Calculations on monoclinic Pb2HgS3 in C2/m, No. 12 with SevenNet-l3i5 (machine-learned potential) yield a K_0 of 34 GPa.
Calculations on tetragonal PtCu2In in P4/mmm, No. 123 with DFT (PBEsol) yield a K_0 of 165 GPa.